Computed values

| formula | symmetry | case | theory | remark | harmonic average of the effective mass of holes over crystal directions [m0] |
|---|---|---|---|---|---|
| BaCaTi2O6 | P4/mmm, tetragonal | biaxial ε_∥ = +1.5%, (001) plane | GLLB-SC | doubtful | 1.409 |